Simulation summary

* quartz (SiO2) (space group P3221), Al_Si–Zr_Si center, net spin 1 μB at charge 0 and 0 μB at charge -1: r²SCAN + one-dimensional multiphonon theory with HSE06 coupling (remark: the pair isn't bound at some charges; from an extrapolated curve; near or past the s-wave limit, so it only shows fast capture; depends on where the coupling is taken; such values missed their lab check badly, and real capture can be far faster) direct MPE hole capture cross section at 300 K (initial charge -1) 1.3e-12 cm²
* bare (100)-oriented TiN surface, ordered monolayer of the thiol C11H22S (R-SH → RS* + ½ H2, R = undec-10-enyl), 4.48 molecules per nm², 2 per cell: rev-vdW-DF2 total number of gauche linkages in the tails 0 per cell, mean molecule–substrate bond count 1.5 per molecule, average length of the bonds between the molecule's sulfur and surface titanium 2.56 Å
* SiH3N(CH3)2(ads) → SiH2N(CH3)2(ads) + H(ads) on MoSi2(112) (tetragonal, Si termination, I precoverage 5.6 nm⁻²), 1.24 nm² cell: RPBE//rev-vdW-DF2 (remark: the surface itself rearranges; the layer rearranges into a higher form than its reference, and a lower one may exist; the search may have missed a lower arrangement of the layer; the reactant is unbound in this method, so this means little) E_a from the adsorbed reactant 0.49 eV
* beta-Ga2O3, C_O–H_i center, on the O site with 3 Ga neighbours at a mean 1.91 Å, net spin 1 μB at charge 0 and 0 μB at charge -1: r2SCAN (remark: one charge is never the lowest (negative U); the host also self-traps holes; such barriers missed their lab check, and real ones can be far lower) classical h⁺ capture barrier (CCD curve crossing, q_initial = -1) 0.18 eV, Marcus hole-capture barrier, q = -1 0.12 eV
* intragranular diffusion of O in bulk Ru: r2SCAN (remark: this method missed its lab check) Q (formation + migration) 1.13 eV
* diffusion of the pair of substitutional B and a vacancy on Si sites along the coincidence interface of Si-terminated NiSi2(111) with O-terminated α-quartz SiO2(0001), matched at 7:4 surface cells, rotated by 19.1°, SiO2 strained by 2.4% and 2.4%: RPBE (remark: the same calculation in r2SCAN missed its lab check; an idealized interface) energy change on moving the defect from bulk NiSi2 to the boundary (negative if energetically favourable) -0.94 eV
* Ge vacancy defect near the (001) Ge/HfO2 interface, 7.5 Å into the Ge from interface 1, the upper (001) face of Ge against HfO2, at a site bonded to 4 Ge: TASK (remark: one site in one model; shallow levels aren't counted; a nearby site is lower; a lower state of another sort isn't counted) energetically favored charge state with E_F at the VBM of germanium 0.00 e, stable charge state with the Fermi level at the conduction band minimum of Ge -3 e
* 6-cation-layer rutile (P42/mnm) GeO2(100) slab in vacuum, 2×2 cell, with 3 HF taken up on each face per 51 Å² cell: r²SCAN+rVV10 (remark: the same calculation in HSE06 missed its lab check; sensitive to the arrangement of H; the k-mesh can miss a band edge) depth of the bulk valence band maximum below the higher of the two surface vacuum levels 8.45 eV, ionization energy from the bulk VBM at the surface with the lower vacuum level 7.92 eV
* wurtzite GaN (space group P63mc), Ca on Ga's site next to Mn on Ga's site, charge 0, spin 3/2, about Cs symmetry, nucleus: Ga with 4 N at 1.92 to 1.97 Å, 3.23 Å from the atom with the most spin, mean of 2 alike: DD-PBE0 on HSE06 geometries (remark: the sign means little, as η is near 1) ⁶⁹Ga quadrupole coupling constant 16.4 MHz
* reaction Cu(acac)2* → Cu(acac)* + acac* on Al-terminated θ-CuAl2(001), acac: acetylacetonate: RPBE//rev-vdW-DF2 (remark: the surface itself rearranges; the saddle has no imaginary mode on a rigid slab; it probably has a faster way to split; an earlier saddle may be higher) E_a from the adsorbed reactant 0.27 eV
* α-Al2O3 (space group R-3c), C on O's site next to F on O's site, charge +1, spin 1, about C1 symmetry, nucleus: O with 4 Al at 1.84 to 2.01 Å, 2.73 Å from the atom with the most spin: HSE06 (remark: the ground state is unsure) p-orbital spin population in the atom's PAW sphere 0.032 electrons
* 4H-SiC, Be_Si–Ti_Si center, 4H polytype, charge 0, spin 1, on the hexagonal site of Si and the quasi-cubic site of Si, about Cs symmetry, nucleus: Ti with 4 C at 1.99 to 2.06 Å, part of the defect, 4.33 Å from the atom with the most spin: r²SCAN on HSE06 geometries (remark: not checked against measurements) C_Q(⁴⁷Ti) 15.4 MHz